{"compound": "In7PAs6", "space_group": "R3, rhombohedral", "system": "neutral P-on-In antisite (site 2 of 3), 28-atom host supercell", "method": "HSE", "theoretical widest gap in the density of states around E_F [eV]": 0.262, "theoretical ε(lowest unoccupied) − ε(highest occupied) [eV]": 0.262}